First-principles data

IGZO in P2/m, No. 10, nitrogen–nitrogen complex (N(O)–N(O)), Ga and Zn ordered in rows, charge +2, spin 1, on the O site with 2 Ga and 2 Zn at a mean 1.99 Å and the O site with 3 In and 1 Zn at a mean 2.12 Å, about C1 symmetry, nucleus: Ga with 4 O at 1.87 to 2.13 Å and 1 N at 2.00 Å, 2.81 Å from the atom with the most spin; HSE (remark: the ground state is unsure; the isotropic part lacks core polarization); principal ⁶⁹Ga hyperfine value (smallest in size) 189 MHz; principal ⁶⁹Ga hyperfine value (middle in size) 191 MHz; principal ⁶⁹Ga hyperfine value (largest in size) 226 MHz
gallium(III) nitride, manganese–phosphorus complex (Mn(Ga)–P(N)), charge 0, spin 2, about C3v symmetry, nucleus: Ga with 3 N at 1.93 to 1.94 Å and 1 P at 2.24 Å, 3.74 Å from the atom with the most spin, mean of 3 alike; HSE (remark: the isotropic part lacks core polarization); principal ⁶⁹Ga hyperfine value (smallest in size) 11.2 MHz; principal ⁶⁹Ga hyperfine value (middle in size) 11.3 MHz; principal ⁶⁹Ga hyperfine value (largest in size) 14.7 MHz
rutile TiO2 in P42/mnm, Ga on Ti's site next to a vacancy of O, charge 0, spin 1/2, about C1 symmetry, nucleus: Ga with 5 O at 1.83 to 1.95 Å, part of the defect, 7.3 Å from the atom with the most spin; HSE (remark: the defect's images may have set the spin's place; the isotropic part lacks core polarization); principal ⁶⁹Ga hyperfine value (smallest in size) 0.33 MHz; principal ⁶⁹Ga hyperfine value (middle in size) 0.40 MHz; principal ⁶⁹Ga hyperfine value (largest in size) 0.43 MHz
gallium(III) phosphide, phosphorus on the gallium site, charge +1, spin 1/2, about C3v symmetry, nucleus: Ga with 4 P at 2.34 to 2.39 Å, 6.14 Å from the atom with the most spin, mean of 3 alike; HSE (remark: the isotropic part lacks core polarization); principal ⁶⁹Ga hyperfine value (smallest in size) 43.4 MHz; principal ⁶⁹Ga hyperfine value (middle in size) 44.7 MHz; principal ⁶⁹Ga hyperfine value (largest in size) 51.7 MHz